Computed values

With HISS, we obtain for Ag substituting for Ga (Ag_Ga) in α-gallium mononitride (net spin 1 μB at charge -1 and 0 μB at charge -2, in a metastable form at charge -1) (remark: such values missed their lab check) an emission linewidth at 0 K for electron capture by the -1 charge state of 0.42 eV and an emission FWHM at 0 K for hole capture in charge state -2 of 0.40 eV. With DD-r2SCAN, we obtain for Ta substituting for Si (Ta_Si) in β-trisilicon tetranitride [P6₃/m] (net spin 0 μB at charge +1 and 1 μB at charge 0) (remark: such values missed their lab check) an emission linewidth at 0 K for electron capture by the +1 charge state of 0.51 eV and an emission FWHM at 0 K for hole capture in charge state 0 of 0.53 eV. With HISS, we obtain for a substitutional N dopant (N_Si) in diamond cubic elemental silicon (net spin 1 μB at charge 0 and 0 μB at charge -1) (remark: such values missed their lab check) an emission FWHM at 0 K for hole capture in charge state -1 of 0.22 eV. Calculations on Ni substituting for Si (Ni_Si) in 3C-carborundum [F4̄3m] (net spin 1 μB at charge +1 and 2 μB at charge 0) with HSE06 (remark: such values missed their lab check) yield an emission linewidth at 0 K for electron capture by the +1 charge state of 0.34 eV. With HISS, we obtain for Se substituting for O (Se_O) in monoclinic hafnium(IV) oxide (on the O site with 3 Hf neighbours at a mean 2.08 Å, net spin 0 μB at charge +2 and 1 μB at charge +1) (remark: it has rearranged away from the named sites; one charge is never the lowest (negative U); the host also self-traps holes; such values missed their lab check) an emission FWHM at 0 K for hole capture in charge state +1 of 0.54 eV. Calculations on a substitutional Mn dopant (Mn_Ge) in diamond-cubic germanium (net spin 4 μB at charge -1 and 5 μB at charge -2) with HSE06 (remark: such values missed their lab check) yield an emission linewidth at 0 K for electron capture by the -1 charge state of 0.06 eV and an emission FWHM at 0 K for hole capture in charge state -2 of 0.05 eV. Calculations on interstitial Mn in zinc-blende SiGe [F-43m] (an ordered alloy, net spin 4 μB at charge +1 and 3 μB at charge 0) with HSE06 (remark: the spin is unsure; such values missed their lab check) yield an emission FWHM at 0 K for hole capture in charge state 0 of 0.08 eV. With HISS, we obtain for Au substituting for Ga (Au_Ga) in indium gallium zinc oxide [P2/m] (with its cations ordered, net spin 0 μB at charge 0 and 1 μB at charge -1) (remark: such values missed their lab check) an emission FWHM at 0 K for hole capture in charge state -1 of 0.44 eV. With r2SCAN, we obtain for an O-site vacancy (V_O) in bixbyite diindium trioxide (net spin 0 μB at charge +2 and 1 μB at charge +1) (remark: one charge would lose its carrier to a band; the host also self-traps holes; such values missed their lab check) an emission FWHM at 0 K for hole capture in charge state +1 of 0.36 eV. Calculations on Pd substituting for Zn (Pd_Zn) in wurtzite zinc monoxide [P6₃mc] (net spin 3 μB at charge +1 and 2 μB at charge 0) with HSE06 (remark: such values missed their lab check) yield an emission linewidth at 0 K for electron capture by the +1 charge state of 0.39 eV. Calculations on a C–H defect pair (C_O–Hᵢ) in quartz (silicon(IV) oxide) [P3₂21] (net spin 0 μB at charge +1 and 1 μB at charge 0) with DD-r2SCAN (remark: such values missed their lab check) yield an emission linewidth at 0 K for electron capture by the +1 charge state of 0.68 eV and an emission FWHM at 0 K for hole capture in charge state 0 of 0.67 eV. Calculations on As substituting for O (As_O) in β-gallium sesquioxide (on the O site with 3 Ga neighbours at a mean 1.91 Å, net spin 0 μB at charge +3 and 1 μB at charge +2, in a metastable form at charge +3) with HISS (remark: it has rearranged away from the named sites; one charge is never the lowest (negative U); the host also self-traps holes; such values missed their lab check) yield an emission FWHM at 0 K for hole capture in charge state +2 of 0.43 eV. With HISS, we obtain for Hg on Zr's site in monoclinic ZrO2 [P21/c] (net spin 1 μB at charge -3 and 0 μB at charge -4) (remark: one charge is never the lowest (negative U); it has rearranged away from the named sites; the host also self-traps holes; such values missed their lab check) an emission FWHM at 0 K for hole capture in charge state -4 of 0.46 eV. With HISS, we obtain for Ir at an interstitial site (Irᵢ) in ZB gallium monoarsenide (net spin 2 μB at charge +1 and 1 μB at charge 0, in a metastable form at charge +1) (remark: the spin is unsure; such values missed their lab check) an emission linewidth at 0 K for electron capture by the +1 charge state of 0.08 eV. With HSE06, we obtain for Pt substituting for Hf (Pt_Hf) in hafnium zirconate [Pc] (net spin 1 μB at charge -1 and 0 μB at charge -2, in a metastable form at charge -1) (remark: such values missed their lab check) an emission linewidth at 0 K for electron capture by the -1 charge state of 0.58 eV. With r2SCAN, we obtain for Ca substituting for Al (Ca_Al) in w-aluminium nitride (net spin 1 μB at charge 0 and 0 μB at charge -1) (remark: such values missed their lab check) an emission linewidth at 0 K for electron capture by the 0 charge state of 0.51 eV. With HSE06, we obtain for H at an interstitial site (Hᵢ) in zinc-blende indium monophosphide (net spin 1 μB at charge 0 and 0 μB at charge -1, in a metastable form at charge 0) (remark: one charge is never the lowest (negative U); such values missed their lab check) an emission linewidth at 0 K for electron capture by the 0 charge state of 0.17 eV. With HSE06, we obtain for a Hf-site vacancy (V_Hf) in hafnium(IV) silicate [I4₁/amd] (net spin 1 μB at charge +1 and 0 μB at charge 0) (remark: such values missed their lab check) an emission linewidth at 0 K for electron capture by the +1 charge state of 0.64 eV. With HISS, we obtain for Ca substituting for Al (Ca_Al) in sapphire (aluminum(III) oxide) (net spin 1 μB at charge 0 and 0 μB at charge -1) (remark: such values missed their lab check) an emission linewidth at 0 K for electron capture by the 0 charge state of 0.92 eV. Calculations on O substituting for P (O_P) in cubic gallium monophosphide (net spin 0 μB at charge +1 and 1 μB at charge 0) with DD-r2SCAN (remark: this level is far from its measurements; such values missed their lab check) yield an emission linewidth at 0 K for electron capture by the +1 charge state of 0.14 eV and an emission FWHM at 0 K for hole capture in charge state 0 of 0.22 eV.